At the r2SCAN level, SrSnO3 (space group Imma) shows an electronic permittivity of 3.97, an ionic permittivity of 13.0, a refractive index of 1.99, a birefringence of 0.018, a reflectance below the gap of 0.110 and an electronic polarisability of 7.87 Å³ per formula unit.

At the r²SCAN + spin-orbit coupling level, holes in tetragonal Sr5Si3 (space group I4/mcm) (remark: The undoped crystal's own electrons and holes change the coefficient by 10 μV/K or more up to 10²¹ per cm³ at 300 K, up to 10²¹ at 600 K and up to 10²¹ at 900 K, and the second set's often at heavier doping and lower temperature too. Those values hang on the overlap, and on giving electrons and holes the same relaxation time. r2SCAN can close a real gap. HSE06 gives these bands no gap) shows a Seebeck coefficient at 300 K (doping 1e+18 per cm³) of 11 μV/K, a Seebeck coefficient at 300 K (doping 1e+19 per cm³) of 11 μV/K, a Seebeck coefficient at 300 K (doping 1e+20 per cm³) of 11 μV/K and a Seebeck coefficient at 300 K (doping 1e+21 per cm³) of 8 μV/K.

According to r²SCAN+U, trigonal Cr4V2O9 (space group P-3c1) (at 300 K) has a frequency below which heat is carried (50%) of 100 cm-1 and a frequency below which heat is carried (90%) of 248 cm-1.

At the r²SCAN + spin-orbit coupling level, electron carriers in rhombohedral Cd4ZnO5 (space group R3m) (remark: The undoped crystal's own electrons and holes change the coefficient by 10 μV/K or more up to 10¹⁸ per cm³ at 300 K, up to 10¹⁹ at 600 K and up to 10¹⁹ at 900 K, and the second set's often at heavier doping and lower temperature too. Those values hang on the gap, and on giving electrons and holes the same relaxation time. r2SCAN usually makes a gap too narrow. HSE06 gives these bands a gap of 1.08 eV) shows a highest power factor over relaxation time (with a coefficient of at least 100 microvolt per K, 600 K) of 2.7 ×10¹⁰ W/(m K² s) and a highest power factor over relaxation time (with a coefficient of at least 100 microvolt per K, 900 K) of 5.3 ×10¹⁰ W/(m K² s).

According to r2SCAN, orthorhombic Ca2BN2Cl (space group Pnma) (at 600 K) has a lattice thermal conductivity (a) of 1.6 W/(m K), a lattice thermal conductivity (b) of 2.8 W/(m K) and a lattice thermal conductivity (c) of 1.6 W/(m K).

At the r²SCAN+U level, monoclinic Rb2Ni2TeO6 (space group C2/m) shows an isochoric specific heat at 298 K of 0.427 J/(g K).

According to HSE06 + spin-orbit coupling, trigonal InGeTe3 (space group P-31m) has a undoped Seebeck coefficient (600 K) of 17 μV/K and a undoped Seebeck coefficient (900 K) of -96 μV/K.

According to r2SCAN, monoclinic Sr3UZr2N6 (space group C2/m) has a rms displacement along one axis at 298 K (Sr) of 0.069 Å, a rms displacement along one axis at 298 K (U) of 0.051 Å, a rms displacement along one axis at 298 K (Zr) of 0.063 Å and a rms displacement along one axis at 298 K (N) of 0.074 Å.

At the r2SCAN level, orthorhombic BaCl2·H2O (space group Pnma) shows a static dielectric constant of 9.

According to r²SCAN+rVV10, monoclinic CdS2O3·2H2O (space group P21/c) has a highest phonon frequency of 3647 cm-1, a highest longitudinal phonon frequency at gamma of 3647 cm-1, a mean phonon frequency of 829 cm-1, a Debye temperature of the mean phonon frequency of 1591 K, a widest phonon gap of 1796 cm-1 and a zero point energy of 154.2 meV/atom.

According to r²SCAN+rVV10, r-boron monosulfide (space group R-3m) (at 600 K) has a frequency below which heat is carried in 100 nm grains (50%) of 190 cm-1 and a frequency below which heat is carried in 100 nm grains (90%) of 326 cm-1.

According to r²SCAN+U and HSE06, rhombohedral CoPtF6 (space group R-3) has a strongest infrared line of 564 cm-1, a strongest infrared line's intensity of 916 km/mol, a total infrared intensity of 1832 km/mol and a highest polar longitudinal frequency of 642 cm-1.